Calculations on a H–F defect pair (H(i)–F(O)) in ordered Hf0.5Zr0.5O2 in Pc, #7 (on the O site with 1 Hf + 2 Zr neighbours at a mean 2.11 Å, net spin 0 μB at charge 0 and 1 μB at charge -1) with HISS + one-dimensional multiphonon theory with HSE06 coupling (remark: one charge is never the lowest (negative U); from an extrapolated curve; such values missed their lab check badly, and real capture can be far faster) yield a direct multiphonon capture cross-section at 300 K (electron capture at charge 0) of 5.4e-15 cm².
Calculations on the band of the O-H stretch of hydrogen-bonded OH bonded to two Zr (the higher in wavenumber of 2 such; 2 modes per cell) at the reacting site after the step O-H* + SiMe3(NMe2) → O-SiMe3* + HNMe2 on hydroxylated m-ZrO2(001) with 7.5 bridging OH/nm² (1.1 nm² cell) with r²SCAN+rVV10 (remark: such values missed their lab check in r2SCAN+rVV10; the product may have lower forms) yield a harmonic wavenumber (intensity-weighted mean) of 3434 cm-1 and a harmonic wavenumber with D in place of H of 2500 cm-1.